+2 charged peroxide defect (self-trapped holes) in melt-quenched amorphous InGaZnO₄ (3 K/ps), on atoms within a few Å of an O site at the top of the valence band, originally bonded to Ga at 1.82 Å, Zn at 1.98 Å, Zn at 2.02 Å, Zn at 2.11 Å, Fermi level at the conduction band minimum, against the perfect film | DD-PBE0 (remark: a learned potential made the glass; not checked against measurements, and a related check on crystals missed; one site in one model) | charged-state formation energy (q = +2): 4.12 eV
cyclo[CH(O)CHCHCHCHCH] adsorbed on Mo(111) | rev-vdW-DF2 (remark: this method missed its lab check) | formation energy E_f with respect to gaseous H₂O, CH₄ and H₂: 4.24 eV